First-principles data

MnNiRh4Ga2 [P4/mmm] | r2SCAN | unscreened Drude plasma frequency ħω_p 3.97 eV | minimum unscreened plasma energy over polarizations 3.86 eV | lowest plasmon energy 16.73 eV | solar absorptance α_s (opaque) 43 % | T_vis of a 10 nm film 19 % | width of the hyperbolic frequency range 0.00 eV